Within HSE06, Cs2Cu2ZrTe4 (space group C2) (remark: doubtful: it includes the strain energy of another functional's geometry) is found to have a total energy with respect to the C222 configuration with 100% unlike-atom pairs of 129.9 meV per atom.
Within r2SCAN, Cs₂Cu₂HfSe₄ (space group C2) is found to have a total energy with respect to the C222 configuration with 100% unlike-atom pairs of 130.8 meV per atom.